First-principles data

1. cadmium hafnium fluoride CdHfF6 [No. 225]: DFT-r2SCAN electronic part of the relative permittivity (ε_el) 2.01, lowest optical phonon frequency ω_opt(Γ) -43 cm-1, max. Gamma-point phonon frequency (incl. LO/TO splitting) 667 cm-1
2. potassium lithium mercury arsenide KLiHg2As2 [No. 164]: DFT-r2SCAN net spin moment 0.0 μ_B/atom
3. FeCuBe2 intermetallic [No. 123]: DFT-r2SCAN ΔH_f -0.1 eV/atom
4. BaAu2 [P6/mmm]: r2SCAN+rVV10, from the Fermi surface mean plasma frequency 4.19 eV
5. chalcopyrite MgSnP2: G0W0@r2SCAN (with r2SCAN's spin-orbit coupling added) theoretical smallest direct gap from G0W0 with spin-orbit coupling 2.38 eV, theoretical G₀W₀+SOC gap difference E_g(direct) − E_g(fundamental) 0.00 eV
6. yttrium gallium iodide YGaI [No. 164]: DFT-PBEsol electron–phonon coupling constant times mean square phonon energy 55 meV², logarithmically averaged phonon energy ħω_log 13.7 meV
7. CsHBr4 [No. 8]: DFT-r2SCAN mass density 3.73 g/cm3, E_compound − E_competing phases 9 meV per atom
8. calcium indium phosphide CaIn2P2 [No. 194]: DFT-HSE06 theoretical VBM–CBM gap 1.1 eV